First-principles data

When the Gd 3d5/2 XPS peak of gadolinium aluminum garnet (Al₅Gd₃O₁₂) is calculated with HSE06 hybrid DFT, the core-electron binding energy (CEBE) measured from the VB top is 1179.39 eV. When the Cu 2p XPS peak of orthorhombic CuGeO₃ (reference: copper, in space group 225) is calculated with r2SCAN meta-GGA (remark: Divalent Cu's line probably comes out about 2 eV too low, so even the shift's sign may be wrong), the core-electron binding energy (CEBE) measured from the VB top is 930.86 eV, the chemical shift of the core level is -1.84 eV and the relaxation contribution to the binding energy shift is -1.01 eV.